DFT results

optB88-vdW//r2SCAN+rVV10 predicts that the reaction MoO2Cl2 → MoO2Cl* + Cl* at a full inhibitor layer of hexamethyldisilazane (bound by SiMe3(NHSiMe3) → SiC3H10N* + SiC3H9*; 1.3 per nm²) on clean (110) surface of molybdenum (1.54 nm² supercell) (remark: not checked against measurements; an unconfirmed saddle; the inhibitors move aside, over an unknown barrier) has a transition-state energy (relative to the separated reactants) of -3.42 eV.
r2SCAN+rVV10 predicts that the reaction [C5H7O2]* + Mo(NMe2)4 → NMe2* + [C5H7O2]Mo(NMe2)3* (Mo(NMe2)4 = tetrakis(dimethylamido)molybdenum) at a full inhibitor layer of acetylacetone (enol) (bound by Hacac → C5H7O2* + ½ H2; 2.7 per nm²), less one molecule per cell, on clean (110) surface of tungsten (1.48 nm² supercell) (remark: not checked against measurements; from a constrained structure, not a true saddle) has a transition-state energy (relative to the separated reactants) of 1.38 eV and an activation barrier (from the adsorbed state) of 2.52 eV.
HSE06-D3(BJ)//r2SCAN+rVV10 predicts that the reaction O-H* + Ru(tmm)(CO)3 → O-Ru(CO)3(tmm·H)* (Ru(tmm)(CO)3 = tricarbonyl(trimethylenemethane)ruthenium) at a full inhibitor layer of (dimethylamino)trimethylsilane (bound by SiMe3(NMe2) + H* → SiC3H9* + C2H7N; 3.4 per nm²), less one molecule per cell, on amorphous TiO2 with 4.1 OH per nm² (1.46 nm² cell) (remark: not checked against measurements; one patch of a glass that a learned potential made) has a transition-state energy (relative to the separated reactants) of 0.19 eV, an activation barrier (from the adsorbed state) of 0.86 eV, a shift of the transition-state energy by the inhibitor (inhibited less uninhibited surface, each at its best site) of -0.03 eV and a reaction energy (from the separated reactants to the adsorbed products) of -0.81 eV.
optB88-vdW//r2SCAN+rVV10 gives the reaction N-H* + Ru(EtCp)2 → N-Ru(EtCp)* + EtCpH (Ru(EtCp)2 = bis(ethylcyclopentadienyl)ruthenium) at a full inhibitor layer of butyltrihydroxysilane (bound by Si(nBu)(OH)3 + NH2* → SiC4H11O3* + NH3; 3.4 per nm²) on a-Si3N4 surface bearing 4.3 NH2 groups and 4.3 NH groups per nm² (1.16 nm² supercell) (remark: not checked against measurements; from a constrained structure, not a true saddle; its edge-sharing tetrahedra may be unusually reactive; one patch of a glass that a learned potential made; the slab has a lower form) a transition-state energy (relative to the separated reactants) of 5.30 eV, an activation barrier (from the adsorbed state) of 6.55 eV and a shift of the transition-state energy by the inhibitor (inhibited less uninhibited surface, each at its best site) of 4.01 eV.
rev-vdW-DF2//r2SCAN+rVV10 predicts that the reaction RuO4 → RuO4* (between the inhibitors) at a full inhibitor layer of benzotriazole (bound by benzotriazole → C6H4N3* + ½ H2; 5.0 per nm²), less one molecule per cell, on bare TiN(100) slab (1.78 nm² supercell) (remark: not checked against measurements; the top may be a constrained point on the way into the layer) has a transition-state energy (relative to the separated reactants) of 0.49 eV.
optB88-vdW//r2SCAN+rVV10 gives the reaction HfCl4 → HfCl3* + Cl* at a full inhibitor layer of diethyl sulfide (bound by Et2S → C2H5S* + C2H5*; 2.5 per nm²) on bare Ru(0001) (1.57 nm² cell) (remark: not checked against measurements; the inhibitors move aside, over an unknown barrier) a transition-state energy (relative to the separated reactants) of -0.86 eV, an activation barrier (from the adsorbed state) of 0.71 eV, a shift of the transition-state energy by the inhibitor (inhibited less uninhibited surface, each at its best site) of 1.38 eV and a reaction energy (from the separated reactants to the adsorbed products) of -0.91 eV.
rev-vdW-DF2//r2SCAN+rVV10 gives the reaction O-H* + HfCl4 → O-HfCl3* + HCl at a full inhibitor layer of aniline (bound by aniline + OH* → C6H6N* + H2O; 4.5 per nm²), less one molecule per cell, on a-Al2O3 with an OH site density of 7.2 sites/nm² (1.11 nm² supercell) (remark: not checked against measurements; a higher saddle may lie on the way; from a constrained structure, not a true saddle; one patch of a glass that a learned potential made; the slab has a lower form) a transition-state energy (relative to the separated reactants) of -0.14 eV, an activation barrier (from the adsorbed state) of 0.96 eV and a shift of the transition-state energy by the inhibitor (inhibited less uninhibited surface, each at its best site) of 1.18 eV.
r2SCAN+rVV10 predicts that the reaction Si-O + NH3 → Si-NH2 + H-O of one molecule with one Si-O bond in amorphous SiOCN with 11 at.% H (Si40O40N18C10H14 model) (lowest among the bonds of this kind examined) (remark: barely checked against measurements; the glass is a bond-switching model; probably about 0.2 eV too low, to judge by coupled cluster on molecules) has a transition-state energy (relative to the free gas and the empty glass) of 0.25 eV.
rev-vdW-DF2//r2SCAN+rVV10 predicts that the reaction Ru(EtCp)2 → C14H17Ru* + H* (by C-H scission, and then H2O leaves to the gas; Ru(EtCp)2 = bis(ethylcyclopentadienyl)ruthenium) at a full inhibitor layer of bis(dimethylamino)dimethylsilane (bound by SiMe2(NMe2)2 + H* → SiC4H12N* + C2H7N; 1.4 per nm²), less one molecule per cell, on model native oxide of Cu: Cu2O(100), bridging OH coverage 5.6 per nm² (1.43 nm² supercell) (remark: not checked against measurements) has a transition-state energy (relative to the separated reactants) of 0.55 eV, an activation barrier (from the adsorbed state) of 1.60 eV, a shift of the transition-state energy by the inhibitor (inhibited less uninhibited surface, each at its best site) of -0.15 eV, a reaction energy (from the separated reactants to the adsorbed products) of 0.20 eV and a reaction energy (from the separated reactants to the separated products) of -0.16 eV.
rev-vdW-DF2//r2SCAN+rVV10 predicts that the etch step (*O)2SiF(OH) + HF(g) + NH3(g) → (*O)2SiF2 + H2O(g) + NH3(g) (HF replacing OH, with NH3 as the proton's relay) on α-quartz SiO2(0001) with a silanol number of 9.7 OH/nm² (all geminal) (1.44 nm² surface cell) (remark: r2SCAN+rVV10 missed its lab check on barriers; a higher saddle may lie on the way; the saddle covers only a later part of the step; the saddle may be that of another motion) has a transition-state energy (relative to the separated reactants) of -0.55 eV.
PBE0-D3(BJ) on r2SCAN+rVV10 geometries gives the reaction Si-H + HF → Si-F + H2 of one molecule with one Si-H bond in amorphous SiC:H with a hydrogen content of 42 at.% (simulation cell Si40C44H60) (for a single 1.49 Å bond chosen for its low-energy transition state, bond lengths at the attacked atom Si–H 1.49 Å and Si–C 1.85, 1.93 and 1.97 Å, departing H bound to 1 Si) (remark: barely checked against measurements; the glass is a bond-switching model; probably about 0.2 eV too low, to judge by coupled cluster on molecules) a transition-state energy (relative to the free gas and the empty glass) of 1.04 eV and an activation barrier (from the molecule's lowest state beside the bond) of 1.28 eV.
r2SCAN+rVV10 predicts that the reaction Si-O + NH3 → Si-NH2 + H-O of one molecule with one Si-O bond in BPSG oxide with atomic ratios B/Si = 3/14 and P/Si = 2/14 (simulation cell Si28B6P4O75) (lowest among the bonds of this kind examined) (remark: barely checked against measurements; the glass is a bond-switching model; probably about 0.2 eV too low, to judge by coupled cluster on molecules) has a transition-state energy (relative to the free gas and the empty glass) of 0.10 eV.